Calculated properties

ordered Al0.5In0.5Se (#8) by B1WC → computed band gap 1.96 eV